Simulation summary

Crystal; Space group; Theory; Elastic shear modulus [GPa]; Elastic modulus [GPa]; experiment
MgNiAs₂O₆; P1; r²SCAN+U; 48; 123; -
diarsenic pentaselenide (As₂Se₅); P2₁/c; r2SCAN; 4; 10; -
Mn5SiB2; I4/mcm; r2SCAN; 135; 317; -
SrCaMgP₂; Cmc2₁; r2SCAN; 33; 82; -
Sc₃NiAs₂; Pnma; r2SCAN; 61; 152; -
Sc₂TiN₃; C2/m; r2SCAN; 185; 442; -
CsCl-type potassium bromide; -; r2SCAN; 10; 26; "KBr (Fm-3m): shear modulus = 8 GPa (polycrystal, 97% dense); KBr (cubic, Fm-3m): Young's modulus = 26.9 GPa (single crystal)"
Th₂Pt₄P₃; I-4m2; r2SCAN; 37; 104; -
Fe₅Ir₃; Cmmm; r2SCAN; 114; 295; -
Tl₂SnSb₂S₆; P-3; r²SCAN+rVV10; 17; 43; -
Ti₃MoB₄; Pm; r2SCAN; 204.6; 480; -
Cs₂Al₂O(PO₄)₂; P-1; r2SCAN; 20; 50; -
Ti₃SnN; Cmcm; r2SCAN; 70; 182; -
Th₂B₂C₃; C2/m; r2SCAN; 96; 242; -
KZn2(HPO4)(PO4); P-1; r2SCAN; 17; 45; -
HfTi₃C₄; Pm-3m; r2SCAN; 190; 456; -
Lu2Mn2O7; Fd-3m; r²SCAN+U; 126; 317; -
CuGa₂AsS₂; I-4m2; r2SCAN; 41; 105; -
TlCu₂Se₂S; Cmc2₁; r2SCAN; 19; 52.6; -
orthorhombic YFO; -; r2SCAN; 88; 229; -
AgGaSeS; Cc; r2SCAN; 19; 51; -
BaFeTeO6; P312; r²SCAN+U; 39; 104; -
Fe₃Al₈; C2/c; r2SCAN; 93; 220; -
IrIn₂; Fm-3m; r2SCAN; 36; 98; -
Ba₂NiUO₆; Fm-3m; r2SCAN; 59; 152; -
NaSbI₄; P2/c; r²SCAN+rVV10; 7; 18; -
cubic zirconium pyrovanadate; Pa-3; r²SCAN+U; 32; 84; -
SrMnO2; P2/c; r2SCAN; 43; 111; -
Zn5TeS4; I-4m2; r2SCAN; 33; 85; -
Sc₅Co₂; C2/c; r2SCAN; 23; 63; -
RbSrI3; Cmcm; r2SCAN; 6; 16; -
YRhGe2; Immm; r2SCAN; 55; 143; -